Calculations on the reaction Ru(EtCp)2(g) + 31/3 O3(g) → Ru(s) + 14 CO2(g) + 6 H2(g) + 3 H2O(g) with ωB97M-V with measured sublimation enthalpies (remark: this method missed its lab check) yield a reaction enthalpy at 298 K of -83.83 eV.
With ωB97M-V with measured sublimation enthalpies, we obtain for the reaction Mo(PhEt)2(g) → Mo(s) + PhEt(g) + cyclo[C(CHCH2)CHCHCHCHCH](g) + H2(g) (PhEt: ethylbenzene) (remark: this method missed its lab check) a reaction enthalpy at 298 K of -0.68 eV.
With ωB97M(2) with measured sublimation enthalpies, we obtain for the reaction 5/3 AlH3(N(CH3)3)(g) + WBr5(g) → W(s) + 5/3 AlBr3(g) + 5/3 N(CH3)3(g) + 5/2 H2(g) (remark: the same calculation in ωB97M-V missed its lab check) a reaction enthalpy at 298 K of -4.33 eV.